Computed values

Within r2SCAN+rVV10, RuRhCoNi2 [#8] (remark: doubtful: it includes the strain energy of another functional's geometry) is found to have an E_mix (ref. RuRhCo3 and RuRhNi3, both Cm) of 6.272 meV/atom.